Computed values

Compound & Symmetry & Case & Theory & Remark & ΔE$_{f}$ [eV] \\
\hline
CsB$_{3}$H$_{3}$ & Fm$\bar{3}$m & neutral Cs interstitial ($\mathrm{Cs_{i}}$), vs. pure elements, 28 atoms/cell & PBEsol & - & 3.82 \\
Ca$_{2}$MnPd$_{9}$ & P4/mmm & neutral Ca vacancy ($\mathrm{V_{Ca}}$), vs. pure elements, 24 atoms/cell & PBEsol & - & 3.88 \\
MgZrAuAg & F$\bar{4}$3m & neutral Ag-on-Mg antisite defect ($\mathrm{Ag_{Mg}}$), vs. pure elements, 32 atoms/cell & PBEsol & - & 0.67 \\
Nb$_{2}$CSSe & - & neutral S vacancy ($\mathrm{V_{S}}$) in a sheet, vs. pure elements, 35 atoms/cell & PET-OMAD-S (machine-learned potential) & - & 1.91 \\
ReNb2TaS8 & Imm2 & neutral vacancy on the sulfur sublattice (V_S) (site 2 of 4), 24-atom cell, from the pure elements & rVV10 & - & 2.58 \\
NaAlSe2 & C2/m & neutral Se vacancy (3-fold site), 32-atom cell, from the pure elements & HSE06 & - & 3.55 \\
Ca$_{2}$Pd$_{4}$Ge$_{3}$Si & P$\bar{4}$m2 & neutral Pd vacancy ($\mathrm{V_{Pd}}$) (site 3 of 3), vs. pure elements, 30 atoms/cell & HSE06 & doubtful: it includes the strain energy of another functional's geometry & 1.69 \\
Ru6GeSi5 & Pmmm & neutral Ru vacancy (14-fold site), 24-atom cell, from the pure elements & HSE06 & doubtful: it includes the strain energy of another functional's geometry & 2.84 \\
Ti2VO6 & P42/mnm & neutral V vacancy, 36-atom cell, from the pure elements & PBEsol & - & 7.52 \\
Pd$_{9}$CuIn$_{2}$ & P4/mmm & neutral In-on-Pd antisite defect ($\mathrm{In_{Pd}}$) (site 1 of 4), vs. pure elements, 24 atoms/cell & r²SCAN & - & -1.67 \\
PtPd$_{2}$Te$_{3}$Se$_{3}$ & - & neutral Se vacancy ($\mathrm{V_{Se}}$) in a sheet, vs. pure elements, 36 atoms/cell & r²SCAN & - & 1.26 \\
IrInO$_{4}$ & I4$_{1}$md & neutral In vacancy ($\mathrm{V_{In}}$), vs. pure elements, 24 atoms/cell & vdW-DF-cx & - & 5.55 \\